{"compound": "reaction Ni(CH2CHCH2)(Cp)* → Ni(cyclo[CCHCHCHCH])(CH2CHCH2)* + H* on Ni-terminated δ-Ni2Si(100) (axes b < a < c) precovered with 2.9 N(CH3)2 per nm²", "system": "cell cross-section 1.05 nm^2", "method": "harmonic transition-state theory on r2SCAN+rVV10//rev-vdW-DF2", "remark": "the same calculation in rev-vdW-DF2 missed its lab check on clean surfaces' barriers; the layer rearranges into a higher form than its reference, and a lower one may exist; may be too fast, as any rise to the separated fragments isn't counted", "log10 of the reactive uptake coefficient at 300 °C, excluding site blocking by the layer": 0.0}
{"compound": "N2H4* → 2 NH2* on NH-precovered Rh(211) (9.4 NH/nm²)", "system": "cell cross-section 1.07 nm^2", "method": "r2SCAN+rVV10//rev-vdW-DF2", "remark": "the same calculation in rev-vdW-DF2 missed its lab check on clean surfaces' barriers; the barrier may be too high, as the path starts above the reactants' lowest state; the layer rearranges into a higher form than its reference, and a lower one may exist; the slab's lower magnetic state isn't used", "activation energy from the adsorbed reactant [eV]": 0.96, "transition-state energy relative to the separately adsorbed products [eV]": 2.61, "transition-state destabilization relative to the clean surface, both energies referenced to the gas (positive = less stable) [eV]": 1.56}
{"compound": "a Si vacancy near the interface of HfO2/SiO2 on Si(110)", "system": "4.4 Å into the Si from interface 1, the upper (110) face of Si against SiO2, at a site bonded to 4 Si, Fermi level at the VBM of Si, against Si", "method": "HSE06", "remark": "one site in one model; not checked against measurements", "formation energy, charge state +2 [eV]": 3.90, "formation energy, charge state -1 [eV]": 4.51}
{"compound": "free sheet of graphene", "system": "one impact of a neutral 25 eV F atom, incident along the normal, on a line that passes 1.10 Å from C at the top and 1.11 Å from C at the top, slab at 0 K, depths below the host's highest atom, negative above it", "method": "r2SCAN molecular dynamics", "remark": "one trajectory, not a mean", "distance of the incident particle from the nearest target atom 0.6 fs into the simulation [Å]": 2.97, "distance of the incident particle from the nearest target atom 4.4 fs into the simulation [Å]": 2.40, "distance of the incident particle from the nearest target atom 8.2 fs into the simulation [Å]": 1.86, "distance of the incident particle from the nearest target atom 12.9 fs into the simulation [Å]": 1.41, "distance of the incident particle from the nearest target atom 14.8 fs into the simulation [Å]": 1.33, "distance of the incident particle from the nearest target atom 21.4 fs into the simulation [Å]": 1.40}
{"compound": "monoclinic HfO2", "space_group": "P21/c", "system": "C on O's site next to W on Hf's site, in its lowest form at each charge", "method": "DD-r2SCAN", "remark": "its two charges lie on unlike sites or axes; not checked against measurements", "(1-/2-) charge transition level above the VBM [eV]": 5.45, "pressure coefficient of the energy separation from the VBM up to the (-1/-2) level [meV/GPa]": 19, "pressure coefficient of the depth of the (-1/-2) charge transition level below the conduction band edge [meV/GPa]": -11}
{"compound": "zincite (zinc oxide)", "system": "Sn_Zn-H_i associate, total magnetic moment 1 μB for q = +2 and 0 μB for q = +1", "method": "HSE06", "remark": "one charge is never the lowest (negative U); the pair isn't bound at some charges; such energies were too low in their lab check", "photon energy of vertical emission on electron capture at charge +2, if radiative [eV]": 0.75, "vertical photoionization energy for electron emission from charge state +1 [eV]": 2.47, "photon energy of vertical emission on hole capture at charge +1, if radiative [eV]": 0.07, "vertical photoionisation energy for hole release from charge state +2 [eV]": 1.79}
{"compound": "amorphous In2O3", "system": "O atom (bonded to 4 In; 3.56 Å from the defect) at interstitial H (charge -1; as a hydroxyl; nearest metals In at 2.6 Å, In at 2.7 Å, In at 2.8 Å, In at 3.5 Å and In at 3.6 Å)", "method": "LAK on r2SCAN geometries", "remark": "such values missed their lab check; a learned potential made the glass; the structure isn't a minimum in HSE06; it may ionize in a larger cell; metals trap two of the electrons, and in HSE06 such forms are almost never as stable as charge +1; includes a lasting rearrangement of the glass", "¹⁷O quadrupole coupling constant (C_Q) [MHz]": 2.41}
{"compound": "amorphous-phase SnO2", "system": "reaction Sn-O + NH3 → Sn-NH2 + H-O of one molecule with one Sn-O bond, one bond chosen for a low-lying TS, d(Sn–O) = 2.01 Å, ∠Sn–O–Sn = 132° and 138° from this bond, 6 O on the attacked Sn, 3 Sn on the leaving O", "method": "PBE0-D3(BJ) on r2SCAN+rVV10 geometries", "remark": "barely checked against measurements; a learned potential made the glass; other bonds change too; probably about 0.2 eV too low, to judge by coupled cluster on molecules; the search is unsure in glasses with a metal; includes the molecule's move from another atom, where it may react more easily; the attacked bond doesn't fully break", "transition-state energy above the molecule's lowest state beside the bond [eV]": 0.48}
{"compound": "prereaction complex for the ligand exchange In(C2H5)(CH3)2(g) + Zn(C2H5)2(g) → In(C2H5)2(CH3)(g) + Zn(C2H5)(CH3)(g)", "system": "singlet spin state", "method": "ωB97M-V//ωB97X-D3(BJ)", "remark": "not checked against measurements", "relative enthalpy at 298 K (vs. separated reactants) [kJ mol⁻¹]": -29.8}
{"compound": "amorphous In-Ga-O with In:Ga = 1:2", "system": "Ga atom (bonded to 4 O; to 5 O without the defect; 2.23 Å from the defect) at an O vacancy holding one H (charge -1; as H on metal; the missing O was bonded to 1 In and 3 Ga; nearest metals Ga at 1.7 Å, Ga at 1.9 Å, Ga at 2.2 Å, In at 2.5 Å and Ga at 3.4 Å)", "method": "HSE06 on r2SCAN geometries", "remark": "such values missed their lab check; a learned potential made the glass; it may ionize in a larger cell; metals trap two of the electrons, and in HSE06 such forms are almost never as stable as charge +1", "nuclear quadrupole coupling constant C_Q of ⁷¹Ga [MHz]": 21.1}
{"compound": "α-cristobalite SiO2(101) with 4.9 single silanols per nm²", "system": "band of the Si-O stretch of OH bonded to Si (mixed with the motion of the slab's own bonds; bend of OH bonded to Si; 7 modes per cell) at the reacting site after the step O-H* + RuCpEt(CO)2 → O-Ru(C5H5)(CO)2* + C2H6, 1.6 nm² cell", "method": "PBEsol", "remark": "the product may have lower forms", "average bond length for the stretching mode [Å]": 1.638}
{"compound": "orthorhombic Hf0.5Zr0.5O2 between TiN(111) electrodes with 5.6 more O per nm²", "system": "Ti atom (bonded to 3 N at 2.08 to 2.09 Å and 2 O at 2.17 to 2.28 Å; 3.3 Å from the defect's centre; in the electrode's outer plane that the polarization points towards) at H on O's site (1.9 Å into the orthorhombic Hf0.5Zr0.5O2 from the electrode's outer plane that the polarization points towards) in a stack", "method": "r2SCAN ΔSCF", "remark": "atoms' shifts narrowly missed their lab check; one small model of the interface; the oxide has a head-to-head domain wall", "Ti 2p binding energy shift with respect to the same atom without the defect [eV]": -0.16}
{"compound": "amorphous-phase Si4O5N2", "system": "reaction Si-O + HCl → Si-Cl + H-O of one molecule with one Si-O bond, site selected as typical, Si–O distance 1.61 Å, first shell of 2 O and 2 N for the attacked Si and 2 Si for the leaving O, Si–O–Si = 167°", "method": "transition-state theory on r2SCAN+rVV10", "remark": "not checked against measurements; a learned potential made the glass; the highest of 2 saddles; a higher saddle may lie on the way; no tunnelling or back reaction", "log10(A/s⁻¹) at 900 °C (ZPE term included in A)": 12.5}
{"compound": "diffusion of Ca along the Rh(111)–α-Al2O3(0001) coincidence boundary, Al2O3 being Al-terminated", "system": "domain-matched at 3:1 surface unit cells, 30° twist, Al2O3 carrying strains of -2.2% and -2.2%", "method": "PBEsol", "remark": "the same calculation in r2SCAN missed its lab check; an idealized interface; the cell's two interfaces act on each other across the thin layer", "segregation energy from the energetically most favorable site in bulk rhodium (negative if exothermic) [eV]": -2.03}
{"compound": "zero-bias junction of w-Al0.86B0.14N(0001) with Ta-terminated TaN(111) on both sides", "system": "rock-salt TaN contacts strained to fit a film 8 cation layers thick, ordered alloy with the less common cation in zigzag chains, single polarization domain", "method": "r2SCAN+rVV10", "remark": "not checked against measurements", "average out-of-plane polar cation–anion displacement in the bulk [Å]": 0.56}
{"compound": "W(110)-(2×1) with 0.5 ML of O in threefold hollow sites", "system": "C atom (in C2H6N; bonded to 3 H and N; one of 2 alike) of the adsorbed product of the step Ti(NMe2)4 → Ti(NMe2)3* + NMe2*, at a coverage of 0.88/nm²", "method": "RPBE ΔSCF on r2SCAN+rVV10 geometries", "remark": "its lab check passed, but had no case like this; the product may have lower forms", "C 1s core-level binding energy relative to E_F (calibrated against one experimental peak) [eV]": 285.28}